Crystal & Case & Theory & Nearest-neighbour distance dNN of Er (neighbour: S), charge -1 [Å] & off-center distance of the Er dopant, charge state -1 [Å] \\
\hline
1T-hafnium(IV) sulfide & Er on the Hf site (ErHf) & HSE06 & 2.66 & 0.00 \\